DFT results

Task: estimate the MVS result for a Ge-for-As substitution (6-fold site) in CuAs3O8 in C2/m (1 in every 12 substituted).
Answer: total magnetic moment per cell 1 μB and largest local magnetic moment (spin contribution) 0.224 μB